First-principles data

near-interfacial Si-site C in the SiO₂/4H-SiC(112̄0) system (2.1 Å into the amorphous SiO2 from interface 2, at a site bonded to 4 O) was studied in TASK (remark: one site in one model; not converged with the cell's size; the same calculation in HSE06 missed its lab check), where its disproportionation energy U_eff for 2 D^q → D^(q+1) + D^(q−1), q = +1 equals 1.12 eV.
In on Si's site near the interface of amorphous SiO₂ on amorphous InGaZnO₄ (model 2) (3.0 Å into the amorphous SiO2 from interface 1, at a site bonded to 4 O) was studied in TASK (remark: one site in one model; involves a charge at which the stack's own anions bond to each other; the same calculation in HSE06 missed its lab check), where its disproportionation energy U_eff for 2 D^q → D^(q+1) + D^(q−1), q = 0 equals 0.08 eV.